Computed values

MACE-MPA-0 (machine-learned potential) gives the neodymium scandium oxide(100) surface (Pnma, no. 62) (t_film = 5.7 Å) a γ_surf of 1.11 J m-2. r²SCAN predicts that a neutral Ni vacancy (next to 10 Ni and 2 Ti) in TiNi7 (Fm-3m, no. 225) (32-site supercell) has an electronic DOS in a window of about ±0.4 eV centered on the Fermi energy of 0.956 states/eV per atom, a spin polarization P close to the Fermi level of -60.52 %, a cell spin magnetic moment of 11.88 μB and a largest local magnetic moment (spin contribution) of 0.977 μB. GGA-PBEsol predicts that the (101) surface of La3V2N6 (I4/mmm) (11.4 Å film) has an electronic DOS in a window of about ±0.2 eV centered on the Fermi energy of 0.291 states/eV per atom. PET-OMat-S (machine-learned potential) gives a Mn dopant on a Fe site in Hf2FeIr (Fm-3m, no. 225) (site fraction 1/8) an energy of substitution of 0.03 eV. GGA-PBEsol gives Al4PAsSb2 (Amm2, no. 38) an electron effective mass of 0.16 m_0. HSE gives an Ag dopant on a Ca site in sodalite-type C4A3 (site fraction 1/8) a calculated max. energy gap near EF of 3.831 eV, a calculated energy of the lowest unoccupied state relative to the highest occupied state of 0.958 eV, a cell spin magnetic moment of 1 μB and a largest local magnetic moment (spin contribution) of 0.443 μB. PET-OMAD-S+D3(BJ) (machine-learned potential) gives a Bi dopant on a Sb site in Ag3SbSe3 (R-3, no. 148) (site fraction 1/4) (remark: doubtful: it relaxed to a cell whose proportions differ from the given one's by over 8%) an energy of substitution of -0.36 eV. vdW-DF3-opt2 predicts that the Sc5IrNi4(101) surface (P4/mmm, no. 123) (t_film = 9.2 Å) (remark: doubtful: it includes the strain energy of another functional's geometry) has a γ_surf of 2.11 J m-2. HSE gives a P dopant on a Se site (next to 3 Cd and 1 Hg) in Cd2Hg2SSe3 (R3m, no. 160) (site fraction 1/12) a calculated max. energy gap near EF of 0.491 eV and a calculated energy of the lowest unoccupied state relative to the highest occupied state of 0.000 eV. DFT-LDA predicts that Se substituting for Te (6-fold site) in Bi2Te3-type In2Te3 (R-3m) (1 in 21) (remark: doubtful: it includes the strain energy of another functional's geometry) has an energy of substitution of -0.15 eV. HSE gives Mg substituting for In (next to 4 Ag and 6 Au) in Au3Ag2In3 (C2/m) (1 in 9) an electronic DOS in a window of about ±0.4 eV centered on the Fermi energy of 0.251 states/eV per atom. r²SCAN gives the (100) surface of MoCoP (Pnma) (5.7 Å film) a calculated band gap of 0.00 eV. rSCAN gives the Ge2Si3(001) surface (C2/c, no. 15) (film thickness: 15.5 Å, termination: H) an E_vac − E_CBM of 3.63 eV. HSE06+D3 predicts that a nanosheet of Hf4ZrS8Te2 (C2/m, no. 12) (1L) has a valence band maximum below the vacuum level of 5.50 eV. PET-OMAD-S (machine-learned potential) gives a W dopant on a Ti site in ScTi2Fe3 (P4/mmm, no. 123) (site fraction 1/8) an energy of substitution of 0.43 eV. HSE gives a neutral Cu vacancy in TaCuAl6 (P4/mmm, no. 123) (32-site supercell) an electronic DOS in a window of about ±0.4 eV centered on the Fermi energy of 0.426 states/eV per atom. r2SCAN+rVV10 predicts that an Ag dopant on a Fe site (site 3 of 3) in MnFe2Pt2Ni (P4/mmm, no. 123) (site fraction 1/16) (remark: not the ground state) has an electronic DOS in a window of about ±0.4 eV centered on the Fermi energy of 0.616 states/eV per atom, a spin polarization P close to the Fermi level of -54.44 %, a cell spin magnetic moment of 91.73 μB and a largest local magnetic moment (spin contribution) of 3.885 μB. AM05 gives BaSr3O8 (Pmm2, no. 25) (remark: doubtful: it includes the strain energy of another functional's geometry) an enthalpy of formation of -1.83 eV per atom. r2SCAN+D3(BJ)-ATM gives a nanosheet of diarsenic trioxide (P21, no. 4) (1L) a valence band maximum below the vacuum level of 6.34 eV. HSE gives the Na4TlI5(001) surface (Immm, no. 71) (t_film = 11.5 Å) a valence band maximum below the vacuum level of 5.56 eV. HSE gives the Pd7InSb2(100) surface (I4/mmm, no. 139) (t_film = 8.0 Å) (remark: doubtful: it includes the strain energy of another functional's geometry) a γ_surf of 1.06 J m-2. HSE predicts that neutral interstitial Te in W2TiMoTe8 (P-6m2, no. 187) (36-site supercell) (remark: doubtful: the cells may differ in a second way, such as a distortion that only some of them made, so their differences needn't come from the stated change) has an electronic DOS in a window of about ±0.4 eV centered on the Fermi energy of 0.133 states/eV per atom. r²SCAN predicts that CuNi3Al6 (Amm2, no. 38) has an electronic DOS in a window of about ±0.4 eV centered on the Fermi energy of 0.217 states/eV per atom. PET-OMat-S (machine-learned potential) gives a neutral Co vacancy in HfCoAl5 (P4/mmm, no. 123) (28-atom simulation cell, with respect to the elemental phases) a defect formation energy of 2.26 eV.